## amorphous In-Ga-Zn-O (In:Ga:Zn = 4:2:3), O atom (bonded to 4 Zn at 1.91 to 1.97 Å), quenched sample no. 3, free of defects
r²SCAN with semicore states results
remark: such values missed their lab check; a learned potential made the glass; the sign means little, as η is near 1
oxygen-17 quadrupolar coupling C_Q: 1.98 MHz

## titanium mononitride (TiN) (Fm-3m, cubic), one O atom captured by the N monovacancy, O at a site neighboring 6 Ti
RPBE on rescaled r²SCAN geometries results
remark: not checked against measurements
vacancy trapping energy of interstitial oxygen neglecting zero-point energy (positive when trapping is favorable): 6.09 eV
Eb(O–vacancy) for interstitial O (positive = bound, incl. r²SCAN ZPE): 6.15 eV